At the PET-OMAD-S (machine-learned potential) level, HgCd2Te3 (space group Imm2) shows a heat of formation of -0.29 eV per atom.

According to r²SCAN, Fr2PdF5 (space group #123) has a heat of formation of -2.34 eV per atom.

According to GGA-PBEsol, SrInCuS2Se (space group #63) has a heat of formation of -0.95 eV per atom.

According to r²SCAN, C2H4N2Se2 (space group #14) (remark: doubtful: it includes the strain energy of another functional's geometry) has a heat of formation of 0.11 eV per atom.